Computed values

| crystal | symmetry | case | functional | remark | result |
|---|---|---|---|---|---|
| monoclinic rhodium manganese nickel selenide RhMnNi2Se8 | C2/m, No. 12 | at 2 GPa | hybrid DFT (HSE06) | not the ground state | calculated band gap 0.0 eV |
| Ca2RuO4 | Cmce | - | PBEsol+DMFT | - | largest lasting magnetic moment of any d shell in the paramagnetic regime 1.204 Bohr magnetons; highest instantaneous on-site magnetic moment of the d electrons 1.854 Bohr magnetons; quasiparticle mass enhancement 2.776 |